Calculated properties

1. Pt2Cu (P3m1), Ag substituting for Cu (next to 3 Cu and 9 Pt), 1 in 12: PBEsol ΔE_sub 0.33 eV
2. ScAgAs2, slab cut parallel to the (101) plane, film thickness ~11 Å, plane indexed on the ordered lattice: PBEsol density of states within about 0.2 eV of the Fermi energy 0.426 states/eV per atom
3. Hf2AlN MAX phase, (11-20) surface plane, film thickness 7.9 Å: HSEsol work function φ 3.26 eV
4. HfTaTi2Se8 (No. 12), freestanding sheet, 2-layer-thick film: HSE06+D3(BJ) density of states within about 0.2 eV of the Fermi energy 0.204 states/eV per atom
5. Hf2FePdSb2 (No. 122): r²SCAN bulk elastic modulus 144 GPa
6. La5Y3S8 (No. 166): PBEsol Hill-averaged shear modulus G_H 45.56 GPa, Young's modulus (Voigt–Reuss–Hill average) 117.7 GPa, single-crystal elastic constant C11 151.7 GPa, single-crystal elastic constant C12 47.98 GPa
7. FeBi2HfO6 (No. 14), (010) surface plane, film thickness 9.0 Å: HSE06 surface formation energy 0.69 J m-2
8. BiAlO3, slab cut parallel to the (001) plane, thickness: approx. 10 Å, indexing: ordered cell, substitution: Ga for outermost Bi: LDA VBM depth below vacuum 5.59 eV
9. K2IrBr6 (No. 12), (001) surface plane, film thickness 17.8 Å: PBEsol work function φ 5.74 eV
10. CsGaP (No. 71): HSE06 density of states within about 0.4 eV of the Fermi energy 0.101 states/eV per atom
11. Ca2CrNbO6 (No. 14), (010) surface plane, film thickness 8.2 Å: r²SCAN (remark: not the ground state) CBM depth below vacuum 3.58 eV
12. WB2 (R-3m), (11-20) surface, 6.0 Å film: r2SCAN+SOC (remark: doubtful: it includes the strain energy of another functional's geometry) surface formation energy 2.94 J m-2
13. Sc4Os7Ge6 (No. 229), neutral Sc-site vacancy, 34 atoms/cell: r²SCAN average outward movement of the atoms coordinating the defect site -0.106 Å, max. displacement of host atoms 0.153 Å
14. ordered Ga0.625Al0.375N (No. 160), B substituting for Ga (site 4 of 5), 20% B doping: HSE06 lattice parameter a 3.082 Å, lattice parameter c 60.35 Å, ⟨d_NN⟩ (dopant site, 4-fold coordination) 1.767 Å, volume change per atom -6.065 %
15. Mg9In4 (No. 87), neutral Mg-site vacancy (site 1 of 3), 39 atoms/cell: PBEsol density of states within about 0.4 eV of the Fermi energy 0.402 states/eV per atom
16. Hf2TiAl3 (No. 194): HLE17 density of states within about 0.4 eV of the Fermi energy 0.971 states/eV per atom
17. Ca2Ir2Ga (Immm), (100) surface, 6.0 Å film: TM calculated bandgap 0.00 eV
18. ordered Sc0.5In0.5N (No. 26), (010) surface plane, film thickness 18.3 Å: HISS CBM depth below vacuum 3.33 eV
19. ordered PtS0.5Te1.5, freestanding sheet: vdW-DF3-opt1 calculated widest band gap in the vicinity of the Fermi level 0.404 eV, calculated ε(lowest unoccupied) − ε(highest occupied) 0.404 eV
20. CaBiO2I (No. 63), (110) surface plane, film thickness 15.7 Å: HSE06 calculated bandgap 4.00 eV
21. Mg3RuRh2Sn3 (No. 189), (10-10) surface plane, film thickness 19.5 Å: PBEsol calculated bandgap 0.00 eV
22. stibnite Sb2S3 (No. 62), Se substituting for Sb (5-fold site), site fraction 1/16: r2SCAN+rVV10 ΔE_sub 2.23 eV
23. MgAg2TiSe4 (No. 82), neutral Ti antisite on the Mg site, 32-atom cell, chemical potentials of the pure elements: r2SCAN+rVV10 ΔE_f 1.09 eV
24. RbKAuP (No. 38), Si substituting for P (4-fold site), site fraction 1/8: HSE06 lattice parameter a 6.532 Å, b 10.14 Å, lattice parameter c 7.467 Å, ⟨d_NN⟩ (dopant site, 2-fold coordination) 2.408 Å, volume change per atom 1.884 %